{"formula": "tetragonal MgZn2SbS4", "sg": "I-42m", "xc": "HSE06 hybrid DFT", "E_f [eV per atom]": -0.6}
{"formula": "orthorhombic CaZnO2", "sg": "Cmcm", "xc": "DFT (PBEsol)", "me* [m₀]": 0.35}